NaKAuAs (Ama2, #40); DFT (r2SCAN); mean electron mass 0.34 m_e